Calculated properties

Crystal	Space group	Method	D(E$_{F}$) [per eV per atom]
VTi$_{2}$Sr$_{3}$N$_{6}$	P4/nmm, no. 129	r²SCAN	0.09
RuGa$_{2}$O$_{6}$	P4$_{2}$/mnm, no. 136	r²SCAN	0.236
Zn$_{2}$PdCo$_{2}$	I4/mmm, no. 139	r²SCAN	0.486
SbAs	P2/m, no. 10	r²SCAN+rVV10	0.118
hcp Ba	-	r²SCAN	1.534
MoPdAg2	P21/m	r²SCAN	0.358